Relaxed structures from a DFT study of ZrCl4 adsorbed on bare anatase TiO2(001)

They can include metastable forms and reference structures, such as a clean host or a free molecule. Learned potentials proposed many of the starting structures, and made any amorphous part.

A slab (Cl4O72Ti36Zr), relaxed in r2SCAN+rVV10 with the first 54 atoms held:
113
Lattice="11.3252 0 0 0 11.3252 0 0 0 29" pbc="T T F"
O 3.769 2.027 5
O 7.544 2.027 5
O 11.319 2.027 5
O 3.769 5.802 5
O 7.544 5.802 5
O 11.319 5.802 5
O 3.769 9.577 5
O 7.544 9.577 5
O 11.319 9.577 5
Ti 3.769 3.681 5.552
Ti 7.544 3.681 5.552
Ti 11.319 3.681 5.552
Ti 3.769 7.456 5.552
Ti 7.544 7.456 5.552
Ti 11.319 7.456 5.552
Ti 3.769 11.231 5.552
Ti 7.544 11.231 5.552
Ti 11.319 11.231 5.552
O 1.882 0.134 5.915
O 5.657 0.134 5.915
O 9.432 0.134 5.915
O 1.882 3.909 5.915
O 5.657 3.909 5.915
O 9.432 3.909 5.915
O 1.882 7.684 5.915
O 5.657 7.684 5.915
O 9.432 7.684 5.915
O 3.769 3.637 7.476
O 7.544 3.637 7.476
O 11.319 3.637 7.476
O 3.769 7.412 7.476
O 7.544 7.412 7.476
O 11.319 7.412 7.476
O 3.769 11.187 7.476
O 7.544 11.187 7.476
O 11.319 11.187 7.476
Ti 1.881 3.761 7.87
Ti 5.657 3.761 7.87
Ti 9.432 3.761 7.87
Ti 1.881 7.536 7.87
Ti 5.657 7.536 7.87
Ti 9.432 7.536 7.87
Ti 1.881 11.311 7.87
Ti 5.657 11.311 7.87
Ti 9.432 11.311 7.87
O 1.881 1.839 8.29
O 5.657 1.839 8.29
O 9.432 1.839 8.29
O 1.881 5.614 8.29
O 5.657 5.614 8.29
O 9.432 5.614 8.29
O 1.881 9.389 8.29
O 5.657 9.389 8.29
O 9.432 9.389 8.29
O 9.426 11.291 9.815
O 1.904 3.73 9.859
O 5.654 3.747 9.857
O 9.424 3.732 9.859
O 1.832 7.494 9.874
O 5.678 7.495 9.866
O 9.46 7.503 9.885
O 1.89 11.266 9.857
O 5.634 11.268 9.863
Ti 1.908 1.856 10.24
Ti 5.624 1.872 10.24
Ti 9.423 1.858 10.224
Ti 1.859 5.64 10.294
Ti 5.708 5.651 10.312
Ti 9.442 5.651 10.291
Ti 1.839 9.404 10.301
Ti 5.682 9.41 10.298
Ti 9.42 9.43 10.282
O 3.764 1.749 10.633
O 0 1.757 10.606
O 7.53 1.782 10.578
O 11.316 5.47 10.696
O 3.774 5.565 10.724
O 7.581 5.569 10.729
O 3.757 9.282 10.704
O 7.535 9.367 10.686
O 11.306 9.394 10.705
O 9.411 9.882 12.141
O 1.886 1.926 12.188
O 9.432 1.866 12.172
O 5.632 2.026 12.175
O 1.821 5.696 12.288
O 5.711 5.735 12.304
O 9.497 5.688 12.328
O 1.844 9.522 12.278
O 5.676 9.45 12.281
Ti 7.522 1.816 12.469
Ti 11.321 1.797 12.498
Ti 3.771 1.76 12.58
Ti 3.773 5.535 12.62
Ti 3.751 9.281 12.598
Ti 0.008 5.219 12.676
Ti 7.565 5.405 12.73
Ti 7.55 9.584 12.689
Ti 11.275 9.81 12.678
O 7.409 0.162 13.017
O 7.569 3.704 13.006
O 3.793 0.104 13.101
O 11.322 3.547 13.136
O 3.756 3.862 13.129
O 3.738 7.607 13.115
O 7.969 7.844 13.193
O 0.042 0.189 13.316
O 10.855 8.629 13.932
Zr 9.292 7.752 14.794
Cl 11.258 5.936 14.903
Cl 7.756 5.695 15.132
Cl 7.968 9.836 15.181
Cl 9.607 7.816 17.154

A slab (Cl4O72Ti36Zr), relaxed in r2SCAN+rVV10 with the first 54 atoms held:
113
Lattice="11.3252 0 0 0 11.3252 0 0 0 29" pbc="T T F"
O 3.769 2.027 5
O 7.544 2.027 5
O 11.319 2.027 5
O 3.769 5.802 5
O 7.544 5.802 5
O 11.319 5.802 5
O 3.769 9.577 5
O 7.544 9.577 5
O 11.319 9.577 5
Ti 3.769 3.681 5.552
Ti 7.544 3.681 5.552
Ti 11.319 3.681 5.552
Ti 3.769 7.456 5.552
Ti 7.544 7.456 5.552
Ti 11.319 7.456 5.552
Ti 3.769 11.231 5.552
Ti 7.544 11.231 5.552
Ti 11.319 11.231 5.552
O 1.882 0.134 5.915
O 5.657 0.134 5.915
O 9.432 0.134 5.915
O 1.882 3.909 5.915
O 5.657 3.909 5.915
O 9.432 3.909 5.915
O 1.882 7.684 5.915
O 5.657 7.684 5.915
O 9.432 7.684 5.915
O 3.769 3.637 7.476
O 7.544 3.637 7.476
O 11.319 3.637 7.476
O 3.769 7.412 7.476
O 7.544 7.412 7.476
O 11.319 7.412 7.476
O 3.769 11.187 7.476
O 7.544 11.187 7.476
O 11.319 11.187 7.476
Ti 1.881 3.761 7.87
Ti 5.657 3.761 7.87
Ti 9.432 3.761 7.87
Ti 1.881 7.536 7.87
Ti 5.657 7.536 7.87
Ti 9.432 7.536 7.87
Ti 1.881 11.311 7.87
Ti 5.657 11.311 7.87
Ti 9.432 11.311 7.87
O 1.881 1.839 8.29
O 5.657 1.839 8.29
O 9.432 1.839 8.29
O 1.881 5.614 8.29
O 5.657 5.614 8.29
O 9.432 5.614 8.29
O 1.881 9.389 8.29
O 5.657 9.389 8.29
O 9.432 9.389 8.29
O 1.882 3.744 9.809
O 5.665 3.722 9.857
O 9.424 3.722 9.857
O 1.882 7.503 9.862
O 5.663 7.512 9.859
O 9.426 7.512 9.859
O 1.882 11.276 9.885
O 5.614 11.265 9.873
O 9.475 11.265 9.873
Ti 1.882 5.625 10.227
Ti 5.685 5.634 10.243
Ti 9.404 5.634 10.243
Ti 1.882 1.873 10.278
Ti 5.623 1.852 10.296
Ti 9.466 1.852 10.296
Ti 1.882 9.421 10.291
Ti 5.614 9.415 10.309
Ti 9.474 9.415 10.309
O 3.777 5.54 10.618
O 7.544 5.532 10.641
O 11.312 5.539 10.618
O 7.545 1.722 10.684
O 0 1.82 10.696
O 3.764 1.82 10.696
O 0.016 9.286 10.725
O 3.747 9.286 10.725
O 7.544 9.343 10.734
O 1.882 2.407 12.119
O 1.882 5.643 12.18
O 5.664 5.77 12.186
O 9.425 5.769 12.186
O 5.645 2.024 12.252
O 9.444 2.023 12.252
O 1.882 9.489 12.316
O 5.589 9.483 12.304
O 9.499 9.483 12.304
Ti 3.78 5.628 12.513
Ti 11.309 5.627 12.513
Ti 7.544 1.764 12.584
Ti 7.544 5.567 12.591
Ti 7.544 9.327 12.626
Ti 0.007 2.317 12.662
Ti 3.757 2.317 12.662
Ti 0.01 9.071 12.729
Ti 3.753 9.071 12.728
O 7.544 0.087 13.091
O 7.544 3.92 13.118
O 0.025 7.391 13.147
O 3.739 7.391 13.147
O 7.544 7.653 13.137
O 3.863 4.024 13.308
O 11.226 4.024 13.308
O 0.35 1.13 13.906
O 3.415 1.129 13.905
Cl 0.135 9.813 14.914
Cl 3.625 9.812 14.915
Zr 1.882 0.703 15.142
Cl 1.885 2.944 15.919
Cl 1.88 11.226 17.387

A slab (Cl4O72Ti36Zr), relaxed in r2SCAN+rVV10 with the first 54 atoms held:
113
Lattice="11.3252 0 0 0 11.3252 0 0 0 29" pbc="T T F"
O 3.769 2.027 5
O 7.544 2.027 5
O 11.319 2.027 5
O 3.769 5.802 5
O 7.544 5.802 5
O 11.319 5.802 5
O 3.769 9.577 5
O 7.544 9.577 5
O 11.319 9.577 5
Ti 3.769 3.681 5.552
Ti 7.544 3.681 5.552
Ti 11.319 3.681 5.552
Ti 3.769 7.456 5.552
Ti 7.544 7.456 5.552
Ti 11.319 7.456 5.552
Ti 3.769 11.231 5.552
Ti 7.544 11.231 5.552
Ti 11.319 11.231 5.552
O 1.882 0.134 5.915
O 5.657 0.134 5.915
O 9.432 0.134 5.915
O 1.882 3.909 5.915
O 5.657 3.909 5.915
O 9.432 3.909 5.915
O 1.882 7.684 5.915
O 5.657 7.684 5.915
O 9.432 7.684 5.915
O 3.769 3.637 7.476
O 7.544 3.637 7.476
O 11.319 3.637 7.476
O 3.769 7.412 7.476
O 7.544 7.412 7.476
O 11.319 7.412 7.476
O 3.769 11.187 7.476
O 7.544 11.187 7.476
O 11.319 11.187 7.476
Ti 1.881 3.761 7.87
Ti 5.657 3.761 7.87
Ti 9.432 3.761 7.87
Ti 1.881 7.536 7.87
Ti 5.657 7.536 7.87
Ti 9.432 7.536 7.87
Ti 1.881 11.311 7.87
Ti 5.657 11.311 7.87
Ti 9.432 11.311 7.87
O 1.881 1.839 8.29
O 5.657 1.839 8.29
O 9.432 1.839 8.29
O 1.881 5.614 8.29
O 5.657 5.614 8.29
O 9.432 5.614 8.29
O 1.881 9.389 8.29
O 5.657 9.389 8.29
O 9.432 9.389 8.29
O 1.881 7.507 9.843
O 5.705 7.497 9.848
O 9.383 7.497 9.848
O 1.881 3.736 9.887
O 5.581 3.726 9.866
O 9.507 3.726 9.865
O 1.882 11.284 9.852
O 5.671 11.286 9.853
O 9.416 11.286 9.853
Ti 1.882 9.411 10.23
Ti 5.686 9.418 10.244
Ti 9.402 9.418 10.244
Ti 1.882 1.866 10.293
Ti 5.615 1.867 10.291
Ti 9.473 1.867 10.292
Ti 1.882 5.648 10.295
Ti 5.63 5.641 10.267
Ti 9.459 5.641 10.267
O 3.781 9.333 10.586
O 7.544 9.314 10.635
O 11.307 9.333 10.586
O 0.022 1.718 10.709
O 3.741 1.719 10.709
O 7.544 1.793 10.685
O 7.544 5.49 10.673
O 0.001 5.732 10.674
O 3.762 5.731 10.674
O 1.881 9.445 12.166
O 5.671 9.478 12.185
O 9.417 9.478 12.185
O 5.64 1.897 12.266
O 9.448 1.896 12.266
O 1.881 5.701 12.342
O 5.662 5.692 12.254
O 9.427 5.692 12.254
O 1.882 1.916 12.396
Ti 3.779 9.345 12.479
Ti 11.309 9.345 12.479
Ti 7.544 1.71 12.596
Ti 7.544 5.467 12.587
Ti 7.544 9.274 12.58
Ti 3.821 1.585 12.713
Ti 11.266 1.586 12.712
Ti 3.838 5.785 12.673
Ti 11.249 5.787 12.672
O 0.188 3.841 12.754
O 3.574 3.842 12.753
O 3.808 7.642 13.033
O 11.279 7.642 13.033
O 3.798 11.184 13.038
O 11.29 11.184 13.038
O 7.545 0.038 13.114
O 7.544 3.801 13.103
O 7.544 7.614 13.1
Zr 1.881 3.786 13.815
Cl 0.248 2.063 15.039
Cl 3.515 2.062 15.039
Cl 0.277 5.514 15.052
Cl 3.483 5.515 15.052

A slab (Cl4O72Ti36Zr), relaxed in r2SCAN+rVV10 with the first 54 atoms held:
113
Lattice="11.3252 0 0 0 11.3252 0 0 0 29" pbc="T T F"
O 3.769 2.027 5
O 7.544 2.027 5
O 11.319 2.027 5
O 3.769 5.802 5
O 7.544 5.802 5
O 11.319 5.802 5
O 3.769 9.577 5
O 7.544 9.577 5
O 11.319 9.577 5
Ti 3.769 3.681 5.552
Ti 7.544 3.681 5.552
Ti 11.319 3.681 5.552
Ti 3.769 7.456 5.552
Ti 7.544 7.456 5.552
Ti 11.319 7.456 5.552
Ti 3.769 11.231 5.552
Ti 7.544 11.231 5.552
Ti 11.319 11.231 5.552
O 1.882 0.134 5.915
O 5.657 0.134 5.915
O 9.432 0.134 5.915
O 1.882 3.909 5.915
O 5.657 3.909 5.915
O 9.432 3.909 5.915
O 1.882 7.684 5.915
O 5.657 7.684 5.915
O 9.432 7.684 5.915
O 3.769 3.637 7.476
O 7.544 3.637 7.476
O 11.319 3.637 7.476
O 3.769 7.412 7.476
O 7.544 7.412 7.476
O 11.319 7.412 7.476
O 3.769 11.187 7.476
O 7.544 11.187 7.476
O 11.319 11.187 7.476
Ti 1.881 3.761 7.87
Ti 5.657 3.761 7.87
Ti 9.432 3.761 7.87
Ti 1.881 7.536 7.87
Ti 5.657 7.536 7.87
Ti 9.432 7.536 7.87
Ti 1.881 11.311 7.87
Ti 5.657 11.311 7.87
Ti 9.432 11.311 7.87
O 1.881 1.839 8.29
O 5.657 1.839 8.29
O 9.432 1.839 8.29
O 1.881 5.614 8.29
O 5.657 5.614 8.29
O 9.432 5.614 8.29
O 1.881 9.389 8.29
O 5.657 9.389 8.29
O 9.432 9.389 8.29
O 9.425 11.291 9.815
O 1.903 3.73 9.859
O 5.654 3.747 9.857
O 9.424 3.732 9.859
O 1.832 7.494 9.874
O 5.678 7.495 9.866
O 9.46 7.504 9.884
O 1.89 11.266 9.856
O 5.635 11.269 9.863
Ti 1.908 1.856 10.24
Ti 5.624 1.872 10.24
Ti 9.423 1.858 10.224
Ti 1.859 5.64 10.294
Ti 5.708 5.651 10.312
Ti 9.442 5.651 10.291
Ti 1.84 9.404 10.301
Ti 5.682 9.41 10.298
Ti 9.419 9.43 10.281
O 3.764 1.75 10.633
O 0 1.757 10.606
O 7.529 1.783 10.578
O 11.317 5.471 10.696
O 3.774 5.565 10.724
O 7.581 5.569 10.729
O 3.757 9.282 10.703
O 7.535 9.366 10.685
O 11.306 9.395 10.704
O 9.41 9.883 12.14
O 1.886 1.925 12.188
O 9.431 1.865 12.172
O 5.632 2.026 12.175
O 1.822 5.695 12.288
O 5.711 5.735 12.304
O 9.497 5.688 12.328
O 5.677 9.45 12.281
O 1.844 9.523 12.277
Ti 7.522 1.817 12.469
Ti 11.321 1.796 12.498
Ti 3.771 1.76 12.58
Ti 3.773 5.535 12.621
Ti 3.751 9.281 12.599
Ti 0.008 5.219 12.677
Ti 7.565 5.405 12.73
Ti 7.55 9.584 12.689
Ti 11.276 9.809 12.677
O 7.407 0.162 13.017
O 7.569 3.703 13.005
O 3.794 0.104 13.101
O 11.322 3.547 13.135
O 3.756 3.861 13.129
O 3.738 7.607 13.115
O 7.969 7.843 13.194
O 0.042 0.188 13.317
O 10.856 8.624 13.927
Zr 9.292 7.75 14.794
Cl 11.258 5.932 14.904
Cl 7.756 5.693 15.132
Cl 7.973 9.837 15.179
Cl 9.61 7.816 17.154
